Simulation summary

O vacancy with 2 neighboring O replaced by 2 N, near the a-SiO2/a-InGaZnO4 interface, 0.8 Å deep in a-InGaZnO4, measured from interface 1 by HSE06 hybrid DFT (remark: one site in one model; a metastable level; involves a charge at which two N have bonded as N2 or its anion; includes a wider rearrangement of the stack; an unsure charge correction; this method missed its lab check) => transition level above valence band of amorphous InGaZnO4 (+6/+5) 2.21 eV, transition level above valence band of amorphous InGaZnO4 (+3/+2) 2.05 eV
antipolar Pbca-Hf0.5Zr0.5O2 with 12.5% of the host cations replaced by gadolinium and 3.12% of the oxygen sites left vacant to compensate, lattice-matched to the polar phase's (001) plane under 0% biaxial strain, own minimum-energy orientation, cation disorder from a single Hf14Zr14Gd4O62 SQS by r²SCAN+rVV10 => effective coordination number of O 3.4, mean bond length of O 2.147 Å